DFT results

At the PBEsol on rescaled r2SCAN geometries level, a free-standing 0.78 nm thick (101) film of Ta2Si [I4/mcm] (12 atomic layers, both faces Ta-terminated and cut 0.34 Å above the next Si layer) (remark: not checked against measurements) shows an excess energy over the bulk crystal (0 K) of 0.722 eV/atom and an excess energy per nominal surface area (0 K) of 2.85 J/m².

At the r2SCAN level, a free-standing 1.9 nm thick (0001) film of VSi2 [P6222] (9 atomic layers) (remark: not checked against measurements; magnetic here, unlike the bulk, perhaps spuriously) shows an excess energy over the bulk crystal (0 K) of 0.171 eV/atom and an excess energy per nominal surface area (0 K) of 2.08 J/m².

At the RPBE on rescaled r2SCAN geometries level, a substrate-free layer, 1.04 nm thick, parallel to the (111) plane of purple plague [Fm-3m, #225] (atomic layers: 9, termination: Al on Au (both surfaces), as-cut outer layer spacing: 0.87 Å) (remark: not checked against measurements) shows an excess energy over the bulk crystal (0 K) of 0.213 eV/atom and an excess energy per nominal surface area (0 K) of 0.96 J/m².

According to PBEsol on rescaled r2SCAN geometries, a substrate-free layer, 1.73 nm thick, parallel to the (010) plane of zirconium disilicide [Cmcm, #63] (atomic layers: 11, termination: Si on Zr (both surfaces), as-cut outer layer spacing: 2.14 Å) (remark: not checked against measurements) has an excess energy over the bulk crystal (0 K, surplus atoms referred to diamond Si) of 0.225 eV/atom and an excess energy per nominal surface area (0 K, surplus atoms referred to diamond Si) of 1.90 J/m².

At the r2SCAN level, a suspended 0.42 nm diameter [111]-oriented nanowire of tantalum nitride [Fm-3m, #225] (Ta5N5 per period, 10 atoms in total) (remark: not checked against measurements) shows an excess energy over the bulk crystal (0 K) of 1.605 eV/atom and an excess energy per nominal surface area (0 K) of 2.55 J/m².

According to RPBE on rescaled r2SCAN geometries, a suspended 0.78 nm diameter [110]-oriented nanowire of ditungsten nitride [I4_1/amd, #141] (W16N8 per period, 24 atoms in total) (remark: not checked against measurements; partly reconstructed from the ideal cut) has an excess energy over the bulk crystal (0 K) of 0.877 eV/atom and an excess energy per nominal surface area (0 K) of 2.23 J/m².

At the PBEsol on rescaled r2SCAN geometries level, a suspended 1.6 nm diameter [100]-oriented nanowire of titanium nitride [Fm-3m, #225] (Ti45N45 per period, 90 atoms in total) (remark: not checked against measurements) shows an excess energy over the bulk crystal (0 K) of 0.290 eV/atom and an excess energy per nominal surface area (0 K) of 1.99 J/m².

According to RPBE on rescaled r2SCAN geometries, a substrate-free layer, 0.22 nm thick, parallel to the (0001) plane of rhenium [P6_3/mmc, #194] (1-atom-thick layer) (remark: not checked against measurements; the relaxation wasn't fully converged) has an excess energy over the bulk crystal (0 K) of 2.772 eV/atom and an excess energy per nominal surface area (0 K) of 3.31 J/m².

At the PBEsol on rescaled r2SCAN geometries level, a suspended 0.75 nm diameter [100]-oriented nanowire of Al3Ru2 [I4/mmm, #139] (Al6Ru4 per period, 10 atoms in total) (remark: not checked against measurements) shows an excess energy over the bulk crystal (0 K) of 1.075 eV/atom and an excess energy per nominal surface area (0 K) of 2.39 J/m².

At the RPBE on rescaled r2SCAN geometries level, a free-standing 0.7 nm thick (100) film of Ru2Si [Pnma] (16 atomic layers, both faces Ru-terminated and cut 0.18 Å above the next Si layer) (remark: not checked against measurements) shows an excess energy over the bulk crystal (0 K, surplus atoms referred to diamond Si) of 0.398 eV/atom and an excess energy per nominal surface area (0 K, surplus atoms referred to diamond Si) of 1.69 J/m².

At the PBEsol on rescaled r2SCAN geometries level, a suspended 0.6 nm diameter [110]-oriented nanowire of tantalum carbide [Fm-3m, #225] (Ta4C4 per period, 8 atoms in total) (remark: not checked against measurements) shows an excess energy over the bulk crystal (0 K) of 1.621 eV/atom and an excess energy per nominal surface area (0 K) of 3.53 J/m².

At the RPBE on rescaled r2SCAN geometries level, a suspended 0.48 nm diameter [110]-oriented nanowire of dimolybdenum nitride [I4_1/amd, #141] (Mo6N3 per period, 9 atoms in total) (remark: not checked against measurements; partly reconstructed from the ideal cut) shows an excess energy over the bulk crystal (0 K) of 1.271 eV/atom and an excess energy per nominal surface area (0 K) of 2.00 J/m².

At the RPBE on rescaled r2SCAN geometries level, a suspended 0.98 nm diameter [2-1-10]-oriented nanowire of Al3Pt2 [P-3m1, #164] (Al12Pt8 per period, 20 atoms in total) (remark: not checked against measurements; partly reconstructed from the ideal cut) shows an excess energy over the bulk crystal (0 K) of 0.653 eV/atom and an excess energy per nominal surface area (0 K) of 1.57 J/m².

At the PBEsol on rescaled r2SCAN geometries level, a free-standing 0.58 nm diameter [2-1-10] nanowire of Ta2N [P-3m1] (6 atoms per repeat, as Ta4N2) (remark: not checked against measurements) shows an excess energy over the bulk crystal (0 K) of 1.807 eV/atom and an excess energy per nominal surface area (0 K) of 3.15 J/m².

At the r2SCAN level, a substrate-free layer, 1.46 nm thick, parallel to the (110) plane of platinum dialuminide [Fm-3m, #225] (7-layer slab) (remark: not checked against measurements) shows an excess energy over the bulk crystal (0 K) of 0.220 eV/atom and an excess energy per nominal surface area (0 K) of 1.50 J/m².

According to RPBE on rescaled r2SCAN geometries, a substrate-free layer, 1.14 nm thick, parallel to the (110) plane of titanium disilicide [Cmcm, #63] (20-layer slab, Si-terminated on both sides, outermost Si–Si interlayer spacing 0.40 Å before relaxation) (remark: not checked against measurements) has an excess energy over the bulk crystal (0 K, surplus atoms referred to diamond Si) of 0.246 eV/atom and an excess energy per nominal surface area (0 K, surplus atoms referred to diamond Si) of 1.55 J/m².